Within DFT-HSE06, a (101)-oriented Cs2TeI4 surface [I4/mmm, no. 139] (19.3 Å film) is found to have a theoretical smallest direct gap of 2.553 eV.
Within DFT-r2SCAN, a (100) film of HfGeTe (about 10 Å thick, with Sn for the outermost Ge) is found to have a work function of 4.32 eV.
Within MS-B86bl, a neutral Cu-on-Po antisite in Ba2CuPoO6 [Fm-3m] (40-atom cell) is found to have a density of states within about 0.4 eV of the Fermi level of 0.317 states/eV per atom.
Within DFT-r2SCAN, VWSn [I4/mmm, no. 139] is found to have a lattice constant a of 3.183 Å, a lattice constant c of 21.23 Å, a density of 10.91 g/cm³, a mean distance to the nearest neighbour of 2.698 Å and a shortest distance between two atoms of 2.640 Å.
Within DFT-HSE06, Rb2TlBr3 [Immm, no. 71] is found to have a lattice constant a of 4.880 Å, a lattice constant b of 6.888 Å, a lattice constant c of 14.63 Å, a density of 4.153 g/cm³, a mean distance to the nearest neighbour of 3.425 Å and a shortest distance between two atoms of 3.405 Å.
Ta4W3 [R-3m] was studied in HISS, where its density of states within about 0.4 eV of the Fermi level equals 0.673 states/eV per atom.
a (10-10)-oriented Y3Zn2Ga surface [P-3m1, no. 164] (8.6 Å film) was studied in DFT-r2SCAN, where its density of states within about 0.2 eV of the Fermi level equals 0.912 states/eV per atom.
CrNbCN [P4/mmm, no. 123] was studied in DFT-r2SCAN, where its lattice constant a equals 3.112 Å and its lattice constant c equals 4.244 Å.